YAu3Ge in P4mm; GGA-PBEsol; computed electronic band gap: 0.00 eV
In3 Sc2 Sr1 in P4/mmm, lattice fixed to that of CaSc2In3; HSE; computed electronic band gap: 0.00 eV
CrIr3 in Pm-3m, -1.5% biaxial strain in the (110) plane; r2SCAN+SOC; computed electronic band gap: 0.00 eV
K1 Na1 S1 in Pnma; vdW-DF-cx; computed electronic band gap: 1.68 eV
Ag2CdSiTe4 in I-42m; vdW-DF-cx; computed electronic band gap: 0.22 eV
S2 Si1 in P21/c; TPSSh; computed electronic band gap: 3.92 eV
Al2 Au2 S3 Se1 in C2, lattice fixed to that of Ag2Al2S3Se; M06-SX; computed electronic band gap: 2.89 eV
Ga1 Ni2 Ti3 in P4/mmm, lattice fixed to that of Sc3Ni2Ga; r²SCAN; computed electronic band gap: 0.00 eV
Al2 In1 Sr1 Zn1 in Imm2, lattice fixed to that of SrZnInGa2; HISS; computed electronic band gap: 0.00 eV
Al1 As2 In5 N4 in P3m1; GGA-PBEsol; computed electronic band gap: 0.00 eV
Bi1 Ga3 In1 P3 in R3m; HSE12s; computed electronic band gap: 0.00 eV
CsSrCO3F in P-6m2, +1.5% biaxial strain in the (11-20) plane, other dimensions held; DD-RSH-CAM; computed electronic band gap: 9.00 eV
KAsF6 in R-3, on the lattice of KPF6; DD-r2SCANH+SOC; computed electronic band gap: 12.62 eV
B1 Cd2 Cl1 N2 in C2/c; HSE; computed electronic band gap: 2.61 eV
Cs2AgCl7 in I4/mmm; RS-DDH; computed electronic band gap: 2.19 eV
Ag1 Bi1 Li1 Na1 in F-43m, lattice fixed to that of NaLiAgSb; HSE; computed electronic band gap: 0.00 eV